Calculated properties

Task: estimate the BEEF-vdW on rescaled rev-vdW-DF2 geometries result for the Ag_Si defect 4.9 Å beneath the Ni/Si-terminated (111) surface of NiSi (axes b < a < c) (remark: the same calculation in rev-vdW-DF2 missed its lab check on pure metals).
Answer: substitution energy (Ag taken from solid Ag, Si returned to solid Si) 1.84 eV